Computed values

crystal; theory; remark; bond dissociation energy at 0 K [eV]
gas-phase dissociation SiCl2(NHMe2) → SiCl(NHMe2) + Cl; r²SCAN-D4//ωB97X-D3(BJ); not checked against measurements; 4.39